With r2SCAN, we obtain for Al substituting for Ga (14-fold site) in Ti4NbGa3 (I4/mmm) (1 in 12) a lattice parameter a of 4.403 Å, a unit-cell parameter c of 13.19 Å, an average bond length at the dopant site (14 nearest neighbors) of 2.944 Å and a per-atom volume change ΔV/V0 of 0.188 %.
Calculations on a (001)-oriented surface of Ir₆MnTi₅ (P2/m) (6.6 Å film) with PBEsol+DMFT (remark: not the ground state) yield a largest paramagnetic-state d-shell local moment at long times of 3.447 μ_B and a highest instantaneous on-site magnetic moment of the d electrons of 3.634 μ_B.
Calculations on FeRu₂V₅ (I4/mmm) with SevenNet-0 (machine-learned potential) yield a bulk modulus B0 of 197 GPa.
With r2SCAN, we obtain for Sb_Bi in Bi₂Pd₄Ba (P4₂/mnm) (1 in 8) an energy of substitution of -0.62 eV.
With r2SCAN+rVV10, we obtain for an ultrathin sheet of PtSn₂S₆ (R3̄) (2 layers) a calculated energy gap of 2.17 eV.
With r2SCAN, we obtain for Cd₃PbSe₂S₂ (Pmm2) a V/N of 29.5 Å³/atom.
With HSE06, we obtain for a (001)-oriented surface of Ga₂Sr₅ (C2/c) (8.1 Å film) a vacuum work function of 2.68 eV.
Calculations on Ga₂Zn₄La (P2/m) with PET-OMat-S (machine-learned potential) yield a V/N of 18.6 Å³/atom.
Calculations on AlLaSe₃ (C2/m) with r2SCAN+D3(BJ) yield a calculated maximum gap around the Fermi energy of 1.580 eV and a calculated energy gap between occupied and unoccupied states of 1.580 eV.
Calculations on In_Rh⁰ in InRh₂Zr₂ (P4/mbm) (30-atom cell) with r2SCAN yield an average outward displacement of the defect's nearest neighbors of 0.072 Å and a largest displacement of a host atom of 0.177 Å.
With optB88-vdW, we obtain for Pt₄Ni₄NbTa₃ (Pmm2) (remark: doubtful: it includes the strain energy of another functional's geometry) a NbNiPt–TaNiPt mixing energy (Pmmn endmembers as reference) of 2.389 meV/atom.
Calculations on a (112̄0)-oriented surface of InCuAg₄ (P3m1) (7.3 Å film) with AM05 yield a N(E) within ~0.2 eV of EF of 0.356 states/eV per atom.
Calculations on Sn₅Mg₃O₈ (Cmm2) with rev-vdW-DF2 yield a V/N of 18.0 Å³/atom.
With r2SCAN, we obtain for a (010)-oriented surface of Mg₂BaS₃ (Immm) (10.3 Å film) an E_vac − E_VBM of 5.10 eV.
Calculations on Au_Ta (14-fold site) in Ta₂Se (P4/nmm) (1 in 16) with rVV10 yield a N(E) within ~0.4 eV of EF of 0.644 states/eV per atom.
With PBEsol, we obtain for a film, in (0001) orientation, of Pd₃Pt₃Mo (about 9 Å thick (on the ordered crystal's own axes), with Ni for the outermost Pd) a N(E) within ~0.2 eV of EF of 1.173 states/eV per atom.
Calculations on a sheet of ZrSnS2Se2 (Pmn21) (1 layer) with HSE06+BSE yield a binding energy of the first direct exciton of 0.671 eV and a lowest bright exciton energy of 1.054 eV.
With HSE06, we obtain for a (112̄0)-oriented surface of Ni₂CoV₃Si₃ (P3m1) (7.4 Å film) (remark: doubtful: it includes the strain energy of another functional's geometry) a surface formation energy of 1.69 J/m².
Calculations on a film, in (100) orientation, of PdLaSb₂ (about 9 Å thick, with Sn for the outermost Sb) with PBEsol yield an average distance from each atom to its closest neighbor of 2.821 Å, a thickness excluding van der Waals radii of 7.375 Å and a shortest interatomic distance between a substituted site and the remainder of the film of 2.621 Å.
Calculations on a (101̄0)-oriented surface of AlPt₂Y (P6₃/mmc) (3.7 Å film) with LDA (remark: doubtful: it includes the strain energy of another functional's geometry) yield a surface formation energy of 2.28 J/m².
With LDA, we obtain for La_Hf (site 1 of 2) in Hf₂GeSiO₈ (C2) (1 in 4) a total magnetization of the cell of 0.976 μ_B and a maximum spin magnetic moment on a single atom of 0.121 μ_B.
With GW (G0W0@r2SCAN), we obtain for a neutral Cs-on-Rb antisite in CsRbCd2P2 (P-3m1) (24-atom cell) a calculated maximum gap around the Fermi energy of 0.998 eV and a calculated energy gap between occupied and unoccupied states of 0.998 eV.
With r2SCAN+SOC, we obtain for Vac_Au⁰ in CuAuMg₄ (I422) (48-atom cell) a N(E) within ~0.4 eV of EF of 0.349 states/eV per atom.
Calculations on a neutral La vacancy in Mg6La2Si3 (P31m) (66-atom cell) with rSCAN yield a N(E) within ~0.4 eV of EF of 0.276 states/eV per atom.
With HSE06, we obtain for the (11-20) surface of Y2PTe (R-3m) (8.1 Å film) (remark: doubtful: it includes the strain energy of another functional's geometry) a surface formation energy of 1.16 J/m².
Calculations on a (001)-oriented surface of Cu₅Pt₂ (C2/c) (13.6 Å film) with HSE06 yield a vacuum work function of 4.57 eV.
With r2SCAN, we obtain for a (112̄0)-oriented surface of GeSi₃C (R3̄m) (5.4 Å film) a N(E) within ~0.2 eV of EF of 0.273 states/eV per atom.
With PBEsol, we obtain for a (010)-oriented surface of GaAgO₂ (Pna2₁) (7.1 Å film) a CBM depth below vacuum of 5.69 eV.
Calculations on Pdᵢ⁰ in PdPt₃Zr₂Si₄ (P4̄m2) (40-atom cell) with r2SCAN yield a N(E) within ~0.4 eV of EF of 0.385 states/eV per atom.
Calculations on BiSc₂SbSe₆ (Cm) with HSE06+D3(BJ) yield a calculated energy gap of 1.37 eV.
With PBEsol, we obtain for GaRh₂Ir₄Mo (P4/mmm) a formation energy from the elements of -0.30 eV/atom.
With HISS, we obtain for a film, in (110) orientation, of Al₄CoIr₅ (about 8 Å thick, with Rh for the outermost Co) (remark: doubtful) a vacuum work function of 5.06 eV.